Relaxed structures from a DFT study of OH adsorbed on Si-terminated Mo3Si(110) precovered with 17.7 O per nm²

They can include metastable forms and reference structures, such as a clean host or a free molecule. Learned potentials proposed many of the starting structures, and made any amorphous part.

A slab (HMo48O25Si24), relaxed in rev-vdW-DF2 with the first 32 atoms held:
98
Lattice="11.9807 0 0 -3.9936 11.2955 0 0 0 22.5" pbc="T T F"
Si 5.99 0 6
Si 9.984 1.412 6
Si 1.997 2.824 6
Si 5.99 4.236 6
Si -1.997 5.648 6
Si 1.997 7.06 6
Si 5.99 8.472 6
Si -1.997 9.884 6
Mo 0.499 0.706 6.865
Mo 3.494 0.706 6.865
Mo -0.499 3.53 6.865
Mo 8.486 3.53 6.865
Mo 4.493 6.354 6.865
Mo 7.488 6.354 6.865
Mo 0.499 9.178 6.865
Mo 3.494 9.178 6.865
Mo 7.987 0.706 7.729
Mo 5.99 2.118 7.729
Mo 3.994 3.53 7.729
Mo 1.997 4.942 7.729
Mo 0 6.354 7.729
Mo -1.997 7.766 7.729
Mo 7.987 9.178 7.729
Mo 5.99 10.589 7.729
Mo 1.498 2.118 8.594
Mo 10.483 2.118 8.594
Mo 6.489 4.942 8.594
Mo 9.485 4.942 8.594
Mo 2.496 7.766 8.594
Mo 5.491 7.766 8.594
Mo -1.498 10.589 8.594
Mo 1.498 10.589 8.594
Si 4.018 9.905 9.329
Si 4.009 1.393 9.444
Si 8.001 2.842 9.437
Si -0.015 4.316 9.387
Si 3.98 5.578 9.428
Si 0.014 8.518 9.429
Si 7.987 11.238 9.416
Si 7.948 7.067 9.474
Mo 5.5 3.462 10.348
Mo -1.5 6.486 10.298
Mo 9.448 0.641 10.355
Mo 6.611 0.683 10.442
Mo 2.487 3.557 10.362
Mo 1.408 6.254 10.431
Mo -2.575 9.185 10.39
Mo 6.45 9.231 10.437
Mo 0.008 2.104 10.934
Mo 3.932 7.693 10.914
Mo 2.047 9.155 11.058
Mo 10.058 3.587 11.167
Mo 2.022 0.667 11.303
Mo 5.945 6.316 11.343
Mo -0.002 10.622 11.302
Mo 7.974 5.03 11.373
Mo 4.417 1.983 12.042
Mo 7.825 2.269 12.021
O 1.164 3.491 12.04
Mo -0.212 7.899 12.044
O 2.988 10.589 12.037
Mo 7.408 10.976 12.04
Mo 3.335 5.211 12.077
O 4.958 9.081 12.077
Mo 8.276 7.753 12.167
Si -1.729 5.974 12.748
Mo 4.716 11.066 12.714
O -0.848 4.576 12.858
Si 5.743 3.889 12.956
O 1.642 8.565 12.994
Si -2.263 9.643 13.008
O 4.946 0.303 13.106
O 2.707 1.682 13.146
O 9.55 2.838 13.091
O 7.356 3.982 13.131
O -0.636 9.644 13.139
O -2.819 11.17 13.144
O 5.119 5.376 13.181
O 8.691 5.966 13.2
O 6.485 7.473 13.188
Si 11.003 2.052 13.276
Mo 0.935 5.468 13.279
Si 1.688 2.863 13.506
Si 2.604 7.321 13.539
O 10.512 0.541 13.671
O -0.643 6.813 13.724
Si 5.29 8.474 13.659
O 7.509 1.173 13.792
O 2.486 4.241 13.913
O 8.843 8.608 13.902
O 5.254 2.632 14.017
Si 5.918 1.049 14.197
O 0.285 2.519 14.295
O 3.995 7.724 14.291
O 5.338 9.915 14.342
O 1.66 6.573 14.673
O 5.8 0.494 15.706
H 4.991 0.027 15.967

A slab (HMo48O25Si24), relaxed in rev-vdW-DF2 with the first 32 atoms held:
98
Lattice="11.9807 0 0 -3.9936 11.2955 0 0 0 22.5" pbc="T T F"
Si 5.99 0 6
Si 9.984 1.412 6
Si 1.997 2.824 6
Si 5.99 4.236 6
Si -1.997 5.648 6
Si 1.997 7.06 6
Si 5.99 8.472 6
Si -1.997 9.884 6
Mo 0.499 0.706 6.865
Mo 3.494 0.706 6.865
Mo -0.499 3.53 6.865
Mo 8.486 3.53 6.865
Mo 4.493 6.354 6.865
Mo 7.488 6.354 6.865
Mo 0.499 9.178 6.865
Mo 3.494 9.178 6.865
Mo 7.987 0.706 7.729
Mo 5.99 2.118 7.729
Mo 3.994 3.53 7.729
Mo 1.997 4.942 7.729
Mo 0 6.354 7.729
Mo -1.997 7.766 7.729
Mo 7.987 9.178 7.729
Mo 5.99 10.589 7.729
Mo 1.498 2.118 8.594
Mo 10.483 2.118 8.594
Mo 6.489 4.942 8.594
Mo 9.485 4.942 8.594
Mo 2.496 7.766 8.594
Mo 5.491 7.766 8.594
Mo -1.498 10.589 8.594
Mo 1.498 10.589 8.594
Si 4.002 9.909 9.308
Si 7.978 2.844 9.424
Si -0.006 4.288 9.373
Si -0.022 8.513 9.427
Si 3.977 1.41 9.492
Si 3.955 5.561 9.456
Si 7.998 7.057 9.451
Si 7.984 11.235 9.466
Mo -1.446 6.461 10.336
Mo 6.543 0.712 10.436
Mo 9.44 0.67 10.361
Mo 5.466 3.509 10.386
Mo 1.474 6.264 10.434
Mo -2.575 9.168 10.413
Mo 6.458 9.242 10.386
Mo 2.498 3.576 10.465
Mo 3.97 7.716 10.919
Mo -0.035 2.074 10.953
Mo 1.962 9.151 11.034
Mo 5.979 6.353 11.076
Mo 10.01 3.598 11.152
Mo 7.982 5.014 11.31
Mo -0.049 10.631 11.328
Mo 1.897 0.628 11.403
Mo 7.688 2.343 12.009
O 5.042 9.165 12.013
O 2.888 10.588 11.989
Mo 4.33 2.09 12.102
O 1.109 3.424 12.079
Mo 8.309 7.673 12.145
Mo -0.218 7.946 12.068
Mo 3.622 5.26 12.248
Mo 7.287 10.762 12.214
Mo 4.608 11.205 12.54
O -0.896 4.553 12.754
Mo 0.958 5.4 12.752
Si -1.648 6.027 12.898
O 4.835 0.311 13.033
O 9.414 2.916 13.042
O 6.409 7.149 13
O 7.186 4.058 13.114
O 1.555 8.681 13.064
Si -2.307 9.56 13.127
O 2.567 1.688 13.179
Si 10.788 1.979 13.222
O 8.744 5.876 13.176
Si 2.946 7.813 13.224
O -0.686 9.656 13.177
Si 5.582 3.947 13.28
O -2.914 11.068 13.26
Si 5.625 8.495 13.495
O 10.12 0.575 13.701
O 7.411 1.178 13.743
Si 1.468 2.789 13.654
O 2.452 6.345 13.7
O -0.397 6.715 13.797
O 4.746 5.156 13.919
O 6.659 9.611 13.929
O 9.012 8.343 13.954
O 5.186 2.52 14.125
Si 5.832 0.95 14.161
O 4.155 8.353 14.246
O 0.028 2.318 14.279
O 1.953 4.167 14.26
O 5.657 0.212 15.584
H 6.394 0.21 16.214

A slab (HMo48O25Si24), relaxed in rev-vdW-DF2 with the first 32 atoms held:
98
Lattice="11.9807 0 0 -3.9936 11.2955 0 0 0 22.5" pbc="T T F"
Si 5.99 0 6
Si 9.984 1.412 6
Si 1.997 2.824 6
Si 5.99 4.236 6
Si -1.997 5.648 6
Si 1.997 7.06 6
Si 5.99 8.472 6
Si -1.997 9.884 6
Mo 0.499 0.706 6.865
Mo 3.494 0.706 6.865
Mo -0.499 3.53 6.865
Mo 8.486 3.53 6.865
Mo 4.493 6.354 6.865
Mo 7.488 6.354 6.865
Mo 0.499 9.178 6.865
Mo 3.494 9.178 6.865
Mo 7.987 0.706 7.729
Mo 5.99 2.118 7.729
Mo 3.994 3.53 7.729
Mo 1.997 4.942 7.729
Mo 0 6.354 7.729
Mo -1.997 7.766 7.729
Mo 7.987 9.178 7.729
Mo 5.99 10.589 7.729
Mo 1.498 2.118 8.594
Mo 10.483 2.118 8.594
Mo 6.489 4.942 8.594
Mo 9.485 4.942 8.594
Mo 2.496 7.766 8.594
Mo 5.491 7.766 8.594
Mo -1.498 10.589 8.594
Mo 1.498 10.589 8.594
Si 4.008 9.892 9.315
Si 8.011 2.845 9.43
Si -0.003 4.321 9.372
Si 3.963 5.589 9.408
Si 7.989 7.087 9.442
Si 0.012 8.515 9.428
Si 3.995 1.384 9.468
Si 7.981 11.239 9.462
Mo 5.505 3.489 10.341
Mo -1.492 6.522 10.311
Mo 6.585 0.715 10.426
Mo 9.454 0.664 10.38
Mo 2.517 3.514 10.363
Mo -2.59 9.2 10.438
Mo 6.427 9.258 10.444
Mo 1.417 6.231 10.551
Mo 0.001 2.099 10.942
Mo 3.935 7.682 10.933
Mo 10.054 3.619 11.14
Mo 6.057 6.348 11.094
Mo 2.015 9.184 11.06
Mo -0.003 10.632 11.334
Mo 1.925 0.657 11.382
Mo 7.982 5.054 11.361
Mo 4.417 2.049 12.039
Mo 7.737 2.351 12.009
O 1.159 3.529 12
Mo 3.719 4.994 12.024
Mo -0.204 7.987 12.044
O 2.973 10.639 11.988
O 4.902 9.098 12.07
Mo 8.254 7.745 12.188
Mo 7.332 10.824 12.194
Mo 4.735 11.152 12.619
O -0.816 4.608 12.811
Si -1.688 6.017 12.755
O 3.746 6.896 12.805
O 9.478 2.989 13.037
O 1.713 8.665 13.033
O 4.907 0.308 13.062
O 2.669 1.688 13.143
O 7.238 4.06 13.13
Mo 0.993 5.505 13.055
O 6.356 7.206 13.127
Si -2.282 9.612 13.119
Si 10.942 2.175 13.241
Si 5.606 4.048 13.191
O 8.732 5.947 13.196
O -0.653 9.663 13.202
O -2.873 11.126 13.254
Si 1.673 2.903 13.477
Si 5.443 8.485 13.588
O 10.325 0.739 13.674
O -0.534 6.804 13.703
O 7.492 1.19 13.755
O 2.498 4.297 13.813
Si 2.758 7.713 13.871
O 6.319 9.794 13.898
O 5.236 2.582 14.046
O 8.909 8.482 13.967
Si 5.901 1.008 14.157
O 0.256 2.59 14.259
O 1.85 6.584 14.544
O 4.067 8.49 14.561
O 5.715 0.351 15.621
H 6.476 0.335 16.221

A slab (HMo48O25Si24), relaxed in rev-vdW-DF2 with the first 32 atoms held:
98
Lattice="11.9807 0 0 -3.9936 11.2955 0 0 0 22.5" pbc="T T F"
Si 5.99 0 6
Si 9.984 1.412 6
Si 1.997 2.824 6
Si 5.99 4.236 6
Si -1.997 5.648 6
Si 1.997 7.06 6
Si 5.99 8.472 6
Si -1.997 9.884 6
Mo 0.499 0.706 6.865
Mo 3.494 0.706 6.865
Mo -0.499 3.53 6.865
Mo 8.486 3.53 6.865
Mo 4.493 6.354 6.865
Mo 7.488 6.354 6.865
Mo 0.499 9.178 6.865
Mo 3.494 9.178 6.865
Mo 7.987 0.706 7.729
Mo 5.99 2.118 7.729
Mo 3.994 3.53 7.729
Mo 1.997 4.942 7.729
Mo 0 6.354 7.729
Mo -1.997 7.766 7.729
Mo 7.987 9.178 7.729
Mo 5.99 10.589 7.729
Mo 1.498 2.118 8.594
Mo 10.483 2.118 8.594
Mo 6.489 4.942 8.594
Mo 9.485 4.942 8.594
Mo 2.496 7.766 8.594
Mo 5.491 7.766 8.594
Mo -1.498 10.589 8.594
Mo 1.498 10.589 8.594
Si 4.013 9.897 9.322
Si 8.004 2.833 9.416
Si -0.004 4.318 9.363
Si 3.984 5.592 9.418
Si 7.958 7.108 9.438
Si 0.02 8.522 9.433
Si 4.002 1.379 9.467
Si 7.98 11.23 9.466
Mo 5.495 3.476 10.343
Mo -1.463 6.522 10.315
Mo 9.465 0.637 10.378
Mo 6.584 0.71 10.425
Mo 2.514 3.514 10.358
Mo -2.574 9.192 10.426
Mo 1.431 6.215 10.514
Mo 6.446 9.227 10.461
Mo -0.008 2.092 10.942
Mo 3.932 7.701 10.919
Mo 10.07 3.637 11.122
Mo 8.023 5.085 11.124
Mo 2.038 9.187 11.066
Mo 6.028 6.259 11.35
Mo -0.003 10.635 11.323
Mo 1.942 0.651 11.376
Mo 7.783 2.396 11.995
O 1.154 3.52 11.999
Mo 3.64 4.978 12.019
Mo -0.192 7.935 12.047
O 2.985 10.657 12
Mo 4.397 2.04 12.056
O 4.92 9.108 12.076
Mo 8.299 7.702 12.178
Mo 7.35 10.867 12.188
Mo 4.752 11.145 12.64
O -0.812 4.597 12.817
Si -1.747 5.977 12.775
O 3.685 6.915 12.758
Si 6.105 3.75 13.018
O 1.713 8.678 13.037
O 4.919 0.317 13.087
O 9.443 3.056 13.055
Mo 0.977 5.5 13.099
Si -2.274 9.596 13.097
O 2.662 1.682 13.156
Si 10.925 2.252 13.248
O 5.379 5.19 13.202
O 8.659 5.786 13.161
O 6.461 7.359 13.152
O -0.643 9.645 13.159
O -2.859 11.108 13.266
Si 1.673 2.903 13.478
Si 5.453 8.552 13.615
O 10.335 0.801 13.653
O 7.531 1.193 13.744
O -0.579 6.778 13.713
O 2.515 4.288 13.807
Si 2.75 7.717 13.869
O 8.958 8.434 13.948
O 6.266 9.896 13.927
O 5.288 2.603 14.04
Si 5.935 1.012 14.159
O 0.256 2.616 14.269
O 1.841 6.596 14.56
O 4.076 8.47 14.561
O 5.775 0.364 15.632
H 6.545 0.363 16.222

A slab (Mo48O24Si24), relaxed in rev-vdW-DF2 with the first 32 atoms held:
96
Lattice="11.9807 0 0 -3.9936 11.2955 0 0 0 22.5" pbc="T T F"
Si 5.99 0 6
Si 9.984 1.412 6
Si 1.997 2.824 6
Si 5.99 4.236 6
Si -1.997 5.648 6
Si 1.997 7.06 6
Si 5.99 8.472 6
Si -1.997 9.884 6
Mo 0.499 0.706 6.865
Mo 3.494 0.706 6.865
Mo -0.499 3.53 6.865
Mo 8.486 3.53 6.865
Mo 4.493 6.354 6.865
Mo 7.488 6.354 6.865
Mo 0.499 9.178 6.865
Mo 3.494 9.178 6.865
Mo 7.987 0.706 7.729
Mo 5.99 2.118 7.729
Mo 3.994 3.53 7.729
Mo 1.997 4.942 7.729
Mo 0 6.354 7.729
Mo -1.997 7.766 7.729
Mo 7.987 9.178 7.729
Mo 5.99 10.589 7.729
Mo 1.498 2.118 8.594
Mo 10.483 2.118 8.594
Mo 6.489 4.942 8.594
Mo 9.485 4.942 8.594
Mo 2.496 7.766 8.594
Mo 5.491 7.766 8.594
Mo -1.498 10.589 8.594
Mo 1.498 10.589 8.594
Si 4.004 9.913 9.308
Si 7.983 2.845 9.425
Si -0.004 4.288 9.375
Si 7.998 7.058 9.445
Si -0.019 8.511 9.424
Si 3.974 1.411 9.49
Si 3.954 5.566 9.455
Si 7.983 11.238 9.466
Mo -1.446 6.466 10.333
Mo 6.543 0.724 10.426
Mo 9.435 0.666 10.364
Mo 5.464 3.512 10.394
Mo 1.47 6.263 10.439
Mo -2.578 9.167 10.416
Mo 6.467 9.243 10.375
Mo 2.502 3.571 10.468
Mo 3.976 7.731 10.92
Mo -0.039 2.073 10.955
Mo 1.96 9.146 11.03
Mo 5.982 6.362 11.074
Mo 10.014 3.597 11.154
Mo 7.985 5.022 11.306
Mo -0.042 10.644 11.344
Mo 1.888 0.629 11.412
Mo 7.678 2.353 12.006
O 5.059 9.197 12.019
O 2.877 10.581 11.975
Mo 4.344 2.076 12.112
O 1.111 3.422 12.083
Mo 8.314 7.673 12.143
Mo -0.221 7.952 12.065
Mo 3.642 5.286 12.226
Mo 7.266 10.741 12.23
Mo 4.556 11.23 12.563
O -0.891 4.556 12.75
Mo 0.967 5.391 12.765
Si -1.645 6.027 12.893
O 4.822 0.321 12.954
O 9.412 2.923 13.041
O 6.41 7.16 12.994
O 7.177 4.074 13.099
O 1.555 8.681 13.059
Si -2.302 9.562 13.126
O 2.562 1.683 13.183
Si 10.768 1.963 13.23
O 8.747 5.877 13.175
Si 2.95 7.819 13.229
O -0.681 9.653 13.194
Si 5.577 3.952 13.299
O -2.927 11.066 13.254
Si 5.63 8.507 13.498
O 10.087 0.57 13.717
O 7.364 1.216 13.673
Si 1.459 2.781 13.66
O 2.459 6.347 13.7
O -0.388 6.714 13.786
O 4.738 5.177 13.905
O 9.018 8.343 13.949
O 6.681 9.607 13.937
O 5.145 2.519 14.052
O 4.16 8.365 14.243
O 0.018 2.302 14.275
O 1.921 4.167 14.27
Si 5.795 0.825 14.365
